1. sphalerite (zinc(II) sulfide), zinc-site copper (Cu_Zn), site fraction 1/16: MACE-MPA-0+D3(BJ) (machine-learned potential) substitution energy 1.55 eV